Calculated properties

Cd4Ti2O (P-3m1) by r2SCAN -> net magnetization 0.00 μB per atom
Ba2Ca2Mn3O9 (P3) by r2SCAN -> net magnetization 0.00 μB per atom
Ba2Pd3O4Br2 (I4/mmm) by rev-vdW-DF2 -> net magnetization 0.00 μB per atom
Co5U2B4 (Fmmm) by r2SCAN -> net magnetization 0.39 μB per atom
Bi3La5 (P6_3/mcm) by r²SCAN+rVV10 (remark: the magnetic order is undecided) -> net magnetization 0.21 μB per atom
RhNi3CeB (P6/mmm) by r2SCAN (remark: the magnetic order is undecided) -> net magnetization 0.06 μB per atom
Al2MgP2 (P6_3/mmc) by r2SCAN -> net magnetization 0.00 μB per atom
Tc2CsBr9 (P-6m2) by r²SCAN+rVV10 -> net magnetization 0.00 μB per atom
Sb2O3 (Cmc21) by PBE -> net magnetization 0.00 μB per atom
NSO3F3 (R3) by r²SCAN+D4 -> net magnetization 0.00 μB per atom
Ir2CeB2 (Fddd) by r2SCAN -> net magnetization 0.22 μB per atom
AgGe3SbTe5 (R3m) by r²SCAN+rVV10 -> net magnetization 0.00 μB per atom
GeN2H2 (I-42d) by r2SCAN -> net magnetization 0.00 μB per atom
MnMgAs (P4/nmm) by r2SCAN -> net magnetization 0.00 μB per atom
HfPbS3 (Pnma) by r2SCAN -> net magnetization 0.00 μB per atom
YHfTaO6 (Pc) by r2SCAN -> net magnetization 0.00 μB per atom
Ag2Cs2F9 (C2/m) by r²SCAN+rVV10 (remark: the magnetic order is undecided) -> net magnetization 0.08 μB per atom
ordered In0.5Al0.5P (I-42d) by r2SCAN -> net magnetization 0.00 μB per atom
Mn2LiO3 (Immm) by r2SCAN -> net magnetization 0.00 μB per atom
GaCu (Pm-3m) by r²SCAN+rVV10 -> net magnetization 0.00 μB per atom
Ir3W2B5 (Imm2) by r2SCAN -> net magnetization 0.00 μB per atom
TlFeF4 (C2/c) by r²SCAN+U -> net magnetization 0.00 μB per atom
Os2KO5F (I4_1md) by r²SCAN+rVV10 -> net magnetization 0.00 μB per atom
Nb2O3I4 (C2) by HSE06+D3 -> net magnetization 0.00 μB per atom